K3 Na1 O9 Os2 (P6$_3$/mmc, no. 194) by r²SCAN → mean Bader charge (K) 0.89 e, mean Bader charge (Na) 0.89 e, mean Bader charge (Os) 2.70 e, mean Bader charge (O) -0.99 e
Br1 Cu1 Er1 O6 Te2 (P2$_1$/c, no. 14) by r2SCAN+U → mean Bader charge (Er) 2.30 e, mean Bader charge (Cu) 1.22 e, mean Bader charge (Te) 2.34 e, mean Bader charge (Br) -0.69 e, mean Bader charge (O) -1.25 e
B2 Ir5 Mg3 (P4/mbm, no. 127) by r²SCAN → mean Bader charge (Mg) 1.64 e, mean Bader charge (Ir) -1.07 e, mean Bader charge (B) 0.21 e
Mo1 Ru4 V5 (P4/mmm, no. 123) by r²SCAN → mean Bader charge (V) 1.03 e, mean Bader charge (Mo) -0.57 e, mean Bader charge (Ru) -1.14 e
C$_2$H$_5$N$_5$ (P2$_1$/c, no. 14) by r2SCAN+rVV10 → mean Bader charge (C) 1.34 e, mean Bader charge (H) 0.40 e, mean Bader charge (N) -0.94 e
C$_6$H$_{18}$Cl$_2$N$_{18}$NiO$_4$ (P3, no. 143) by r2SCAN+rVV10 → mean Bader charge (Ni) 1.22 e, mean Bader charge (C) 1.35 e, mean Bader charge (O) -1.06 e, mean Bader charge (N) -0.83 e, mean Bader charge (H) 0.40 e, mean Bader charge (Cl) 1.28 e
Ba3 In2 Rh7 (R$\bar{3}$m, no. 166) by r²SCAN → mean Bader charge (Ba) 1.14 e, mean Bader charge (Rh) -0.62 e, mean Bader charge (In) 0.45 e
Cu2 Y1 Zn1 (Pnma, no. 62) by r²SCAN → mean Bader charge (Y) 1.64 e, mean Bader charge (Cu) -0.63 e, mean Bader charge (Zn) -0.37 e
Au3 Ge3 Sr1 (P2$_1$/m, no. 11) by r²SCAN → mean Bader charge (Sr) 1.44 e, mean Bader charge (Au) -0.77 e, mean Bader charge (Ge) 0.29 e
Gd1 Ge1 Sc1 (I4/mmm, no. 139) by r²SCAN → mean Bader charge (Gd) 1.31 e, mean Bader charge (Sc) 1.06 e, mean Bader charge (Ge) -2.28 e
C1 Tc2 (P6$_3$/mmc, no. 194) by r²SCAN → mean Bader charge (Tc) 0.52 e, mean Bader charge (C) -1.04 e
Al2 Pd3 Zr3 (P6$_3$/mcm, no. 193) by r²SCAN → mean Bader charge (Zr) 1.38 e, mean Bader charge (Pd) -2.09 e, mean Bader charge (Al) 1.07 e
Fe3 Ni3 Pt2 (Pmmm, no. 47) by r²SCAN → mean Bader charge (Fe) 0.63 e, mean Bader charge (Ni) 0.04 e, mean Bader charge (Pt) -1.01 e
Al1 Ba2 Ge3 (Fmmm, no. 69) by r²SCAN → mean Bader charge (Ba) 1.19 e, mean Bader charge (Al) 1.06 e, mean Bader charge (Ge) -1.15 e
TaPt12Sn3 (P4/mmm) by r²SCAN → mean Bader charge (Ta) 1.91 e, mean Bader charge (Pt) -0.46 e, mean Bader charge (Sn) 1.20 e
Ho1 Pd1 Sn1 (P$\bar{6}$2m, no. 189) by r²SCAN → mean Bader charge (Ho) 1.60 e, mean Bader charge (Pd) -1.31 e, mean Bader charge (Sn) -0.29 e
Se4 Te1 Ti1 (C2/m, no. 12) by r2SCAN+rVV10 → mean Bader charge (Ti) 1.73 e, mean Bader charge (Te) 0.93 e, mean Bader charge (Se) -0.67 e
Al1 Sc1 Zr1 (I4mm, no. 107) by r²SCAN → mean Bader charge (Sc) 1.19 e, mean Bader charge (Zr) 0.01 e, mean Bader charge (Al) -1.20 e
As3 Ca2 Ge1 Rh4 (P$\bar{4}$m2, no. 115) by r²SCAN → mean Bader charge (Ca) 1.42 e, mean Bader charge (Rh) -0.56 e, mean Bader charge (Ge) 0.22 e, mean Bader charge (As) -0.28 e
Au4 Ba1 Ga2 Mg1 (R$\bar{3}$m, no. 166) by r²SCAN → mean Bader charge (Ba) 1.33 e, mean Bader charge (Mg) 1.63 e, mean Bader charge (Au) -0.97 e, mean Bader charge (Ga) 0.46 e
RuOI2 (Immm) by r2SCAN+rVV10 → mean Bader charge (Ru) 1.15 e, mean Bader charge (O) -0.89 e, mean Bader charge (I) -0.13 e
Cu2 Si1 Zn1 (R3m, no. 160) by r²SCAN → mean Bader charge (Cu) -0.08 e, mean Bader charge (Zn) 0.10 e, mean Bader charge (Si) 0.07 e
Bi3 Na3 Se8 U1 (R$\bar{3}$m, no. 166) by r2SCAN+rVV10 → mean Bader charge (Na) 0.86 e, mean Bader charge (Bi) 1.20 e, mean Bader charge (U) 1.97 e, mean Bader charge (Se) -1.02 e
Ag1 Cu4 F8 (C2/m, no. 12) by r2SCAN+U → mean Bader charge (Ag) 0.82 e, mean Bader charge (Cu) 1.26 e, mean Bader charge (F) -0.73 e